Calculated properties

Within DFT-r2SCAN, YInS3 (P212121) (element: In) is found to have a r2SCAN ω_min over optical modes at Γ and cell-doubling modes of 39 1/cm.